Simulation summary

| Crystal | Space group | Case | Functional | Result |
|---|---|---|---|---|
| Ge2Si2TaW | C2, no. 5 | - | PBE | average DOS within approximately ±0.2 eV of the Fermi level 0.389 states/eV per atom |
| PdPtSi4Ti2 | Pm, no. 6 | -3.6% biaxial strain in the (100) plane | PBE | average DOS within approximately ±0.2 eV of the Fermi level 0.496 states/eV per atom; E(ε) − E(0) 17.74 meV per atom; average in-plane stress (tensile positive) -4.383 GPa |